- tetragonal moly disilicide: RPBE//rev-vdW-DF2 (remark: not checked against measurements) Gibbs formation energy at 200 °C, harmonic phonons -0.455 eV per atom, Gibbs formation energy at 300 °C, harmonic phonons -0.453 eV per atom, Gibbs formation energy at 400 °C, harmonic phonons -0.451 eV per atom
- β-phase Si3N4(0001) with surface densities of 6.0 nm⁻² for fluorine and 6.0 nm⁻² for NH, etch step (*N)SiF3 + *Si-F → *N-*Si + SiF4(g), where the two that stay were already bonded before the step (SiF4 leaving, with a neighbour's F; once the site has reacted with 2 HF), 1.50 nm² slab cell: rev-vdW-DF2//r2SCAN+rVV10 (remark: r2SCAN+rVV10 missed its lab check on desorption; the product is barely a minimum) desorption energy of the gaseous reaction product 0.33 eV